Simulation summary

Compound  System  Theory  Remark  A_iso(¹⁷⁷Hf) [MHz]  Axial hyperfine constant b of hafnium-177 with A∥ = a + 2b [MHz]
monoclinic hafnium dioxide  iron dopant on a hafnium site (FeHf), charge +1, spin 5/2, about C1 symmetry, nucleus: Hf with 7 O at 2.04 to 2.25 Å, 3.13 Å from the atom with the most spin  HSE06 hybrid DFT  hardly checked against measurements for such a metal; the isotropic part lacks core polarization  3.53  0.40